Calculated properties

[DD-PBE0 on HSE06 geometries] monoclinic hafnium oxide [P2_1/c, no. 14], N-Nb pair (N_O–Nb_Hf), charge +1, spin 1/2, on the O site with 3 Hf at a mean 2.08 Å, about C1 symmetry, nucleus: Hf with 6 O at 2.04 to 2.24 Å and 1 N at 2.17 Å, 2.17 Å from the atom with the most spin (remark: hardly checked against measurements for such a metal; this charge is never the stable one; the isotropic part lacks core polarization): isotropic ¹⁷⁷Hf hyperfine coupling a = -17.6 MHz, axial ¹⁷⁷Hf hyperfine coupling b (A∥ = a + 2b) = 1.11 MHz